DFT-HSE06 predicts that a (010) slab of monoclinic Ag₂SiTe₃ (Cc) (6.6 Å film) has a calculated min. direct gap of 1.253 eV.